Ir$_2$NiCuAl$_2$ in P4mm by PBEsol → electronic DOS in a window of about ±0.4 eV centered on the Fermi energy 0.541 states/eV per atom